{"formula": "ordered TlBr0.5Cl0.5", "sg": "P4/mmm", "xc": "r²SCAN+rVV10", "V_zz(Br) [×10²¹ V/m²]": -0.039, "(V_xx − V_yy)/V_zz at the Br site": 0.00, "Br quadrupolar coupling magnitude [MHz]": 0.293, "highest nuclear quadrupole resonance frequency of bromine [MHz]": 0.147, "V_zz(Cl) [×10²¹ V/m²]": 0.013, "(V_xx − V_yy)/V_zz at the Cl site": 0.00}
{"formula": "Ba6ZnMn2Cl6F12", "sg": "P-3", "xc": "r²SCAN+U", "V_zz(Ba) [×10²¹ V/m²]": -3.55, "(V_xx − V_yy)/V_zz at the Ba site": 0.93, "Ba quadrupolar coupling magnitude [MHz]": 20.3, "highest nuclear quadrupole resonance frequency of barium [MHz]": 11.5, "V_zz(Zn) [×10²¹ V/m²]": 0.27, "(V_xx − V_yy)/V_zz at the Zn site": 0.00}